Calculated properties

Calculations on the transition state of the gas-phase silylation Rh(Me-amd)(CO)2 + Si2H6 → Rh(SiH3)(CO)2 + SiH3N(C(CH3)(NCH3))(CH3) (singlet path, step 1 of 2; Me-amd: N,N'-dimethylacetamidinate) with ωB97X-D3(BJ) yield a distance between the Si and N atoms that become bonded in the reaction of 2.85 angstrom and a Mayer bond order (MBO) of the Si–N bond created during the reaction of 0.00.
With r2SCAN ΔSCF on r2SCAN+rVV10 geometries, we obtain for a surface Zn atom (bonded to 3 O, and to O of the adsorbate; level with the adsorbate-free surface's top heavy atom; Zn-O 1.90 to 1.99 Å, Zn-adsorbate O 1.98 Å) beside reacted HCOOH (split into CHO2 (on Zn) and H (on O)) on clean wurtzite ZnO(10-10) (coverage 0.75 per nm²) (remark: other products may be lower) a Zn 2p3/2 core-level shift with respect to the substrate line of 0.02 eV, an initial-state contribution to the Zn 2p3/2 core-level shift relative to the substrate peak of -0.21 eV and a final-state component of the Zn 2p3/2 CLS (referenced to the substrate line) of 0.23 eV.
With r2SCAN ΔSCF on r2SCAN+rVV10 geometries, we obtain for a surface O atom (bonded to H and 2 Hf; donating an H bond to F; 0.4 Å below the adsorbate-free surface's top heavy atom) beside reacted MoF6 (split into F5Mo (on O) and F (on Hf)) on aminated (001) surface of monoclinic HfO2 with 3.8 bridging NH2 and 3.8 bridging OH groups per nm² (coverage 0.95 per nm²) (remark: its lab check passed, but had no case like this; the surface is metastable, as it has a lower form; other products may be lower) an O 1s binding energy (referenced to the vacuum level of the adsorbate-free surface, calibrated to one measured line) of 536.18 eV, an O 1s core-level shift with respect to the substrate line of 1.47 eV, an initial-state contribution to the O 1s core-level shift relative to the substrate peak of 0.55 eV and a final-state component of the O 1s CLS (referenced to the substrate line) of 0.92 eV.
With PBEsol + Landauer transport, we obtain for Mn_Sc substitutional defect at the Σ11 (113)/[1-10] symmetric tilt GB in L1₂ Al3Sc (1.81 solute atoms per nm²) (remark: the same calculation in r2SCAN missed its lab check on pure metals' clean boundaries; what a magnetic solute adds depends strongly on the functional; may not be converged) a specific resistance of the spin-up channel of 3.48 fΩ m² and a spin-resolved specific resistance (spin down) of 3.29 fΩ m².
With PBE0-D3(BJ), we obtain for the gas-phase reaction [ZnMeI]2 → 2 ZnMeI (remark: not checked against measurements) an entropy change of the reaction at 298 K and 1 bar of 128 J/(mol K).
With rev-vdW-DF2, we obtain for Ir(CH2CHCHCH2)Cp adsorbed on Ir(211) precovered with 1.6 (Cp) per nm² (1.82 nm² cell) a shortest adsorbate-surface Ir-Ir bond length of 2.64 angstrom, a nearest surface Ir distance from adsorbate C of 2.11 angstrom, a longest C-C bond length in the adsorbate of 1.49 angstrom and a length of the longest Ir-C bond within the adsorbed species of 2.31 angstrom.
With r2SCAN meta-GGA, we obtain for interstitial Ta in α-Al2O3 (in its lowest form at each charge) (remark: the supercell may bias an open shell's anisotropy; not checked against measurements) a lowest principal value of the elastic dipole tensor for q = +1, E_F = E_VBM (positive = expansive) of 34.5 eV, an intermediate principal value of the elastic dipole tensor (positive = expansive) for charge state +1, Fermi level at the VBM of 34.5 eV and an elastic dipole tensor, max. principal value (q = +1, E_F at VBM, > 0 for expansion) of 41.7 eV.
With r2SCAN+rVV10 + transition-state theory with a kT/h prefactor, we obtain for a regular Al-O bond near the interface of Al2O3-covered GaAs(001) (As-terminated) (2.7 Å into the amorphous Al2O3 from interface 1, the upper As-terminated (001) face of GaAs against Al2O3, total charge 0, reaction: Al-O + H2 → Al-H + H-O) (remark: one path at one site in one model; the bonds that change differ from those named; not checked against measurements) a log10 of the ZPE-corrected forward rate constant in s⁻¹ at 125 °C of -0.6, a log10 of the ZPE-corrected forward rate constant in s⁻¹ at 400 °C of 5.2, a base-10 logarithm of the reverse rate constant (s⁻¹) including zero-point energy at 125 °C of 5.0 and a base-10 logarithm of the reverse rate constant (s⁻¹) including zero-point energy at 400 °C of 8.5.
Calculations on SiH(OH)2–GeH3 + H2O (aqueous Si–Ge cleavage assisted by H3PO4, SiGe cluster model) (3 further explicit waters, etchant at 1 mol/L, associative path) with LC-ωPBE-D3(BJ)/SMD//B3LYP-D4 (remark: this method missed its lab check; ωB97M-V's barriers for Ge and SiGe are far above those from measured etch rates) yield a Δ‡G at 25 °C (greatest increase from the reactants or any preceding local minimum) of 100.8 kJ/mol and a log10 of the reaction rate per bond in 1/s from the Eyring equation at 25 °C with 1 M etchant of -4.9.
Calculations on the product complex of the gas-phase abstraction Co(acac)2 + OH → Co(CH3C(O)CHC(CH2)O)(acac) + H2O (quintet; acac: acetylacetonate) with ωB97M-V//ωB97X-D3(BJ) (remark: not checked against measurements) yield a relative enthalpy at 298 K (vs. separated reactants) of -122.6 kJ/mol.
With LAK on r2SCAN geometries, we obtain for a Ga atom (bonded to 4 O; 3.74 Å from the defect) at interstitial H (charge +1; as a hydroxyl; nearest metals Zn at 2.4 Å, Zn at 2.5 Å, Ga at 2.6 Å, Zn at 2.7 Å and Ga at 3.0 Å) in amorphous oxide of Ga and Zn in the atomic ratio 2:1 (remark: such values missed their lab check; a learned potential made the glass; includes a lasting rearrangement of the glass) a NQCC C_Q for Ga-71 of 15.5 MHz.
Calculations on an O atom (bonded to 4 Zn; 3.11 Å from the defect) at interstitial H (charge -1; as a hydroxyl; nearest metals Zn at 2.2 Å, Zn at 2.4 Å, Zn at 2.5 Å, Zn at 2.6 Å and Zn at 2.7 Å) in amorphous Ga-Zn oxide (Ga:Zn = 1:2) with HSE06 on r2SCAN geometries (remark: such values missed their lab check; a learned potential made the glass; metals trap two of the electrons, and in HSE06 such forms are almost never as stable as charge +1; includes a lasting rearrangement of the glass) yield a C_Q (e²qQ/h) of ¹⁷O of -1.41 MHz.
Calculations on a surface N atom (bonded to N and 2 Si; 3.3 Å below the adsorbate-free surface's top heavy atom) beside adsorbed atomic O on a-Si3N4 with 4.3 F/nm² and 4.3 NH/nm² (coverage 0.86 per nm²) with r2SCAN ΔSCF on r2SCAN+rVV10 geometries (remark: its lab check passed, but had no case like this; one small patch, and a learned potential made the glass; the surface is metastable, as it has a lower form; a bond of the surface opens) yield a N 1s binding energy (referenced to the vacuum level of the adsorbate-free surface, calibrated to one measured line) of 404.08 eV, a N 1s core-level shift with respect to the substrate line of 1.26 eV, an initial-state contribution to the N 1s core-level shift relative to the substrate peak of 1.17 eV and a final-state component of the N 1s CLS (referenced to the substrate line) of 0.09 eV.
With r2SCAN meta-GGA, we obtain for an O atom (bonded to 1 In, 1 Ga and 2 Zn; 3.04 Å from the defect) at an O vacancy (charge 0; the missing O was bonded to 3 In; nearest metals In at 1.8 Å, In at 2.0 Å, In at 2.5 Å, Zn at 3.4 Å and Ga at 3.5 Å) in amorphous phase of In-Ga-Zn-O with 2:3:1 cation stoichiometry (remark: such values missed their lab check; a learned potential made the glass; the sign means little, as η is near 1) a C_Q (e²qQ/h) of ¹⁷O of -1.96 MHz and a η (EFG) of 0.90.
Calculations on the etch step (*Si)2SiF2 + Br2(g) → (*Si)SiBrF2 + *SiBr (Br2 breaking the Si-Si back bond; once the site has reacted with 1 F2) on Si(111) surface with each topmost Si atom bonded to one F atom (1.15 nm² cell) with rev-vdW-DF2//r2SCAN+rVV10 (remark: not checked against measurements; an adsorbed atom starts beneath the surface) yield an energy of adsorption before reaction (negative = favourable) of -0.21 eV.
Calculations on an additional nickel atom in the amorphous AlN matrix (mean over cells' lowest sites) with r2SCAN meta-GGA (remark: not checked against measurements; a learned potential made the glass) yield a double donor level (+2/+1) above E_v of 0.37 eV and a donor level (+1/0) above E_v of 1.14 eV.
With r2SCAN meta-GGA, we obtain for rutile GeO₂ (P42/mnm) with Ce/(Ce+Ge) = 6.25% (2.2×10²¹ cm⁻³) (periodic array of neutral dopants, undoped r2SCAN lattice, site symmetry mmm, no SOC) (remark: not checked against measurements; another form is close in energy, and other methods may prefer it) an impurity potential seen by electrons 1.89 eV from E_C at a crystal momentum transfer of 0.90 Å⁻¹ (rms matrix element × V_cell) of 3 eV Å³.
Calculations on an O atom (neighbours In at 2.08 Å (which has 5 O), In at 2.09 Å (4 O), In at 2.18 Å (6 O); 2.61 Å from the defect) at an O vacancy (charge 0; the missing O was bonded to 3 In and 1 Zn; nearest metals In at 1.7 Å, Zn at 1.9 Å, In at 2.5 Å, In at 2.6 Å and In at 3.2 Å) in amorphous phase of In-Ga-Zn-O with 2:1:3 cation stoichiometry with HSE06 ΔSCF on r2SCAN geometries (remark: not checked against measurements; a learned potential made the glass; includes a lasting rearrangement of the glass) yield a XPS chemical shift ΔE_b of the O 1s level relative to its mean in the defect-free film of -1.15 eV.
Calculations on a pair made of Ti substituting for Zr and F substituting for O in m-ZrO2 (charge 0, spin 1/2, on the O site with 3 Zr at a mean 2.09 Å, about C1 symmetry, nucleus: Zr with 7 O at 2.06 to 2.29 Å, 3.38 Å from the atom with the most spin) with HSE06 hybrid DFT (remark: hardly checked against measurements for such a metal; the isotropic part is numerically unsure by about 3 MHz; the isotropic part lacks core polarization) yield a ⁹¹Zr isotropic hyperfine coupling constant of -4.75 MHz.
Calculations on Ni(CH2CHCH2)Cp adsorbed on Ni/Si-terminated NiSi(111) precovered with 1.9 (Cp) per nm² (1.54 nm² cell) with rev-vdW-DF2 yield a Bader net charge Q_ads of -0.73 e, an adsorbate-induced work function change of -0.15 eV and a highest adsorbate normal-mode frequency (harmonic approximation) of 3155 1/cm.
Calculations on CaO in Fm-3m (in tension along [110], other stresses relaxed) with r2SCAN meta-GGA (remark: past the first instability in r2SCAN) yield a volume change at 17.5% tensile strain of 11.1 %, a volume change at 20% tensile strain of 13.0 %, a volume change at 22.5% tensile strain of 15.0 %, a volume change at 25% tensile strain of 17.2 %, a volume change at 27.5% tensile strain of 19.3 % and a volume change at 30% tensile strain of 21.6 %.
With r2SCAN+rVV10, we obtain for a single C adatom on monolayer h-BN (remark: not checked against measurements; the adatom is metastable, as it's lower once it enters or rearranges the surface) a ΔE_ads from the free atom (negative = exothermic) of -1.069 eV.
With HSE06 hybrid DFT, we obtain for a regular Si-Si bond with added H and Cl near the interface of nitrided SiO2 on Si(001) (1.2 Å into the Si from interface 1) (remark: one site in one model; shallow levels aren't counted) a thermodynamically stable charge state across the entire band gap of Si of 0.00 e.
With HSE06 hybrid DFT, we obtain for Si on Hf's site next to Si on Hf's site in HfZrO4 in Pc (polar orthorhombic phase, Hf and Zr in alternate (001) planes, charge -1, spin 1/2, about C1 symmetry) (remark: this charge is never the stable one) a total hafnium spin population of 0.10 electrons, a total oxygen spin population of 0.26 electrons, a total silicon spin population of 0.00 electrons and a total zirconium spin population of 0.64 electrons.